## initially pristine α-Al2O3(0001) with HF adsorbed at 15.3 nm⁻², 1.37 nm² cell
r²SCAN+rVV10 results
remark: a rebuilt layer, which a real surface needn't reach; from a provisional projection
arithmetic mean of the F-Al ICOHP over added F atoms bonded to 2 Al: -5.10 eV
mean F-Al bond order (ICOBI) for added F bonded to 2 Al: 0.35

## pristine monoclinic HfO2(001), surface Hf atom (bonded to 6 O; 0.9 Å below the adsorbate-free surface's top heavy atom) beside reacted MeOH (split into CH3O (on Hf) and H (on O)), coverage 0.95 per nm²
r²SCAN+rVV10 results
remark: the surface is metastable, as it has a lower form; other products may be lower
smallest bond length d(Hf–O): 2.04 Å
longest Hf–O bond length: 2.22 Å

## HfF4 (100) surface, reaction Hf(Me2amd)2* + 2 F* → Hf vacancy + HfF2(Me2amd)2(g) (Me2amd = N,N'-dimethylacetamidinate) at a top Hf atom (originally bonded to 6 F), 1.52 nm² cell
ωB97M-V//r²SCAN+rVV10 results
remark: not checked against measurements; a state may be metastable
desorption energy (E_des) of the etch product: 4.64 eV

## W substituting for one Sc atom at a depth of 2.6 Å in Al/Sc-terminated Al3Sc(111)
rev-vdW-DF2 results
height of the tungsten atom over the uppermost atoms of the pristine surface: -2.81 Å
W displacement from the ideal lattice site: 0.22 Å
closest tungsten–aluminum contact distance: 2.70 Å
Bader effective charge of W: -2.14 e
maximum host-atom displacement: 0.15 Å

## gas-phase DI channel e⁻ + IrOF2 → 2e⁻ + IrOF⁺ + F
r²SCAN-D4//ωB97X-D3(BJ) results
remark: not checked against measurements
0 K thermochemical threshold energy: 14.16 eV

## P42/nmc tetragonal Hf0.5Zr0.5O2, Y on 18.8% of cation sites, compensating O vacancies on 4.69% of O sites, stress-free, one quasi-random Hf13Zr13Y6O61 cell
r²SCAN+rVV10 results
remark: not checked against measurements; the tetragonal cell is distorted, and is tetragonal only on average; nearer to cubic than to tetragonal
bulk modulus (Voigt–Reuss–Hill average): 205 GPa
Hill-averaged shear modulus: 89 GPa

## free pair of neutral beryllium and cadmium atoms, lowest electronic state found, spin-unrestricted
scalar-relativistic r²SCAN results
total spin squared ⟨S²⟩ at an interatomic distance of 0.125 Å: 2.01
total spin squared ⟨S²⟩ at an interatomic distance of 0.15 Å: 2.01
total spin squared ⟨S²⟩ at an interatomic distance of 0.2 Å: 2.02
total spin squared ⟨S²⟩ at an interatomic distance of 0.25 Å: 2.03
total spin squared ⟨S²⟩ at an interatomic distance of 0.3 Å: 2.03
total spin squared ⟨S²⟩ at an interatomic distance of 0.35 Å: 2.03

## Au (space group No. 225), unsupported (111) film with a thickness of 1.43 nm, made, 6 atomic layers
PBEsol + non-self-consistent spin-orbit coupling on rescaled r²SCAN geometries results
Fermi-level DOS per atom: 0.321 states/(eV atom)

## the reaction Ru(chd)(CO)3* → Ru(CO)3* + chd* on Ru(0001) precovered with 1.3 chd per nm², 1.59 nm² cell, chd: 1,3-cyclohexadiene
r²SCAN+rVV10//rev-vdW-DF2 results
remark: the same calculation in rev-vdW-DF2 missed its lab check on clean surfaces' barriers; the search may have missed a lower arrangement of the layer; the clean surface's value is doubtful
coverage-induced shift of the transition-state energy from its clean-surface value, both relative to the gas phase: -0.17 eV

## step in which adsorbed CH3C(O)2CHC(CH2)O and adsorbed O react to give adsorbed CH3C(O)2CC(CH2)O and adsorbed OH on Rh(211)
harmonic transition-state theory on rev-vdW-DF2 results
remark: this method missed its lab check on barriers
log10 of the site-normalized forward rate constant in s⁻¹ at unit coverages, 200 °C: -3.0
log10 of the site-normalized forward rate constant in s⁻¹ at unit coverages, 300 °C: -0.2
log10 of the site-normalized forward rate constant in s⁻¹ at unit coverages, 400 °C: 1.8
log10(k_rev/s⁻¹) at 300 °C, per site at unit coverages: -1.8

## amorphous HfO2 layer between (001)-oriented TaN electrodes, Hf atom (bonded to 6 O at 2.00 to 2.17 Å; 4.8 Å into the amorphous HfO2 from the electrode's outer plane) in a stack
r2SCAN meta-GGA results
remark: one small model of the interface
Bader partial charge q of hafnium (ground state): 2.64 e

## diamond cubic Si (space group Fd-3m), In on Si's site next to interstitial O, charge 0, spin 1/2, about Cs symmetry, nucleus: Si with 1 O at 1.62 Å, 2 Si at 2.30 Å and 1 In at 2.65 Å, with the most spin
DD-PBE0 on HSE06 geometries results
spin-up minus spin-down electron count in the atom's Voronoi cell: 0.251 electrons

## Si2H6 on H-terminated 4H-SiC(0001), all top-layer Si dangling bonds capped by H, coverage 1.02 per nm², intact
r²SCAN+rVV10 results
remark: some Bader basins are ill defined
net charge of the adsorbed species by Bader partitioning: 0.00 e

## amorphous Ta2O5 with 4.7 OH per nm², carrying the product of MoCl5 → MoCl4* + Cl* (with one of the surface's O pulled off it and onto the Mo in the product's settled form), reaction MoOCl4* + H2 → MoHCl4(OH)*, 1.27 nm² cell
HSE06-D3(BJ)//r²SCAN+rVV10 results
remark: not checked against measurements; a higher saddle may lie on the way; one patch of a glass that a learned potential made; the precursor's own reaction is doubtful; the reference surface relaxed to a lower form; the slab has a lower form
reaction barrier from the adsorbed state: 2.03 eV
saddle-point energy relative to the isolated reactants: 1.89 eV

## strontium-doped HfO2 in the polar Pca2_1 phase, Sr on 3.12% of cation sites with compensating V_O on 1.56% of O sites, (001) film at -2% biaxial strain, one quasi-random Hf31SrO63 cell, uniform polarization reversal with the polar and spacer layers swapping roles
DFT (PBEsol) results
remark: the same calculation in r2SCAN+rVV10 missed its lab check; real films switch at far lower fields
intrinsic E_c from the steepest slope of the path (forward): 15.0 MV/cm
intrinsic coercive field from the maximum slope of the switching path, backward: 13.8 MV/cm

## α-cristobalite SiO2(101) with 4.9 single silanols per nm², band of the torsion of OH bonded to Mo (one mode per cell) at the reacting site after the step O-MoCl4* + H2O → O-MoCl3(OH)* + HCl (earlier: MoCl5 binds at O-H and loses Cl as HCl), 1.6 nm² cell
rev-vdW-DF2 results
remark: not checked against measurements; the product may have lower forms; less sure, as it couples to atoms that were held
IR intensity per cell with the field normal to the surface: 65 km/mol

## interstitial H at the metastable form of the coincidence interface of Si-terminated NiSi2(111) with N-terminated TiN(111), one solute atom per 0.88 nm², matched at 7:12 surface cells, rotated by 10.9°, TiN strained by -2.8% and -2.8%
r2SCAN meta-GGA results
remark: not checked against measurements; an idealized interface, with no sites tried inside the TiN; the clean interface may be only metastable; the conductor would break within itself first; the fracture surfaces are metastable
free-surface segregation energy from an interstitial site in bulk NiSi2 (negative if bound), solute on the NiSi2 fracture surface: -2.18 eV

## V_Al on the La-terminated C15 Al2La(100) surface, ideal cut, lowest-energy termination
RPBE results
remark: the same calculation in r2SCAN missed its lab check on pure metals' adatoms; its lowest form is La vacancy plus La on Al's site; uses lower magnetic states in which it wasn't relaxed; this ideal face wouldn't be stable in equilibrium
E_m (faster of two perpendicular surface axes): 1.13 eV
activation energy of diffusion, formation plus migration (along the faster of two perpendicular surface axes, stoichiometric crystal at 300 °C): 1.31 eV
migration barrier counted from the lowest metastable state on its path (along the faster of two perpendicular surface axes): 0.81 eV
hopping barrier in the slower of two perpendicular in-plane directions: 1.85 eV
activation energy of diffusion, formation plus migration (along the slower of two perpendicular surface axes, stoichiometric crystal at 300 °C): 2.02 eV
migration barrier counted from the lowest metastable state on its path (along the slower of two perpendicular surface axes): 1.53 eV

## surface step Al(Me-amd)Cl2* → AlCl2* + Me-amd* on the Al/Ni-terminated NiAl(110) surface, Me-amd: N,N'-dimethylacetamidinate
RPBE//rev-vdW-DF2 results
remark: this method puts whole depositions too far uphill
energy change of the surface reaction, each species adsorbed on its own: 0.18 eV

## bulk CuCl2 (space group C2/m), etch reaction CuCl2(s) + TMEDA(g) → CuCl2(TMEDA)(g) (TMEDA = tetramethylethylenediamine)
HSE06-D3(BJ)//r²SCAN+rVV10 results
remark: only r2SCAN+rVV10 has a lab check's verdict
ΔE_rxn per atom removed (overall reaction): 0.17 eV

## Y3Ge4 (space group Cmcm), r2SCAN structure, axes a < b < c
r²SCAN+SOC results
ballistic conductance per unit area across the (001) plane: 0.272 ×10¹⁵ S/m²
ballistic conductance per unit area across the (100) plane: 0.286 ×10¹⁵ S/m²
ballistic conductance per unit area across the (010) plane: 0.222 ×10¹⁵ S/m²
ballistic conductance per unit area across the (110) plane: 0.281 ×10¹⁵ S/m²
ballistic conductance per unit area across the (101) plane: 0.285 ×10¹⁵ S/m²
ballistic conductance per unit area across the (011) plane: 0.230 ×10¹⁵ S/m²

## GaN (space group No. 186), P_N at an (a+c)-type threading mixed dislocation, Burgers vector 1/3⟨11-23⟩, line along [0001], glide plane (1-100), lowest core structure found, one defect per 10.4 Å of line
r2SCAN meta-GGA results
remark: this method missed its lab check in Si; the core shifts or is rebuilt, so it depends on the defects' spacing; may not be converged with the cell's size; the clean core glided as it trapped holes
dislocation binding energy for a Fermi level 0.5 eV above the valence band maximum, positive if attractive: 3.77 eV
dislocation binding energy for a Fermi level 1.99 eV above the valence band maximum, positive if attractive: 3.04 eV

## Ta(CH3)3Cl2* + Al(CH3)2Cl* → Ta(CH3)3Cl* + Al(CH3)2Cl2* on Al3Ta(110) (Al termination)
RPBE//rev-vdW-DF2 results
remark: this method puts whole depositions too far uphill; an adsorbed state has a lower form, perhaps behind a barrier
energy change of the surface reaction, each species adsorbed on its own: -1.03 eV

## ZrHfO4 (space group No. 7), oxygen interstitial, polar orthorhombic phase, Hf and Zr in alternate (001) planes, charge -1, spin 1/2, about C1 symmetry, nucleus: O with 1 Zr at 2.05 Å and 2 Hf at 2.05 to 2.19 Å, 2.37 Å from the atom with the most spin
HSE06 hybrid DFT results
remark: this charge is never the stable one
smallest-magnitude principal value of the ¹⁷O hyperfine tensor: -1.14 MHz
¹⁷O HFC principal value A_ii (second largest in magnitude): -1.26 MHz
largest-magnitude principal value of the ¹⁷O hyperfine tensor: -11.2 MHz
core spin-polarisation contribution to A_iso(¹⁷O): 2.47 MHz